Simulation summary

## amorphous In-Ga-Zn oxide (In:Ga:Zn = 3:1:2), O atom (bonded to 3 In and 1 Zn; 2.86 Å from the defect) at interstitial H (charge -1; as a hydroxyl; nearest metals Zn at 2.4 Å, Zn at 2.4 Å, In at 2.6 Å, In at 2.7 Å and In at 2.9 Å)
HSE06 on r2SCAN geometries results
remark: such values missed their lab check; a learned potential made the glass; the structure isn't a minimum in HSE06; it may ionize in a larger cell; metals trap two of the electrons, and in HSE06 such forms are almost never as stable as charge +1; includes a lasting rearrangement of the glass
¹⁷O C_Q: -1.30 MHz